Calculated properties

Compound & Space group & Method & Result \\
\hline
ordered SnCd3Te0.5S0.5Se3 & Amm2 & DFT (r2SCAN) & ρ_calc 6.607 g/cm3; mean distance to the closest neighbouring atom 2.814 Å; lattice parameter a 8.210 Å; b-axis lattice constant 8.189 Å; c lattice constant 11.55 Å; mean interatomic distance between sulfur and its 6 nearest neighbouring atoms 2.813 Å \\
CaCdNb4O12 & C2/m & DFT (r2SCAN) & ρ_calc 5.075 g/cm3; mean distance to the closest neighbouring atom 2.021 Å; lattice parameter a 11.05 Å; b-axis lattice constant 9.147 Å; c lattice constant 5.275 Å; cell angle beta (conventional cell) 118.4 ° \\
Ga4WCrTi4 & P4/m & DFT (r2SCAN) & ρ_calc 7.391 g/cm3; mean distance to the closest neighbouring atom 2.557 Å; lattice parameter a 6.791 Å; c lattice constant 3.440 Å; mean interatomic distance between chromium and its 4 nearest neighbouring atoms 2.589 Å; mean interatomic distance between tungsten and its 4 nearest neighbouring atoms 2.747 Å \\
Hg3AgNb6 & Amm2 & DFT (r2SCAN) & ρ_calc 11.20 g/cm3; mean distance to the closest neighbouring atom 2.859 Å; lattice parameter a 4.813 Å; b-axis lattice constant 4.813 Å; c lattice constant 16.22 Å; mean interatomic distance between silver and its 14 nearest neighbouring atoms 3.141 Å \\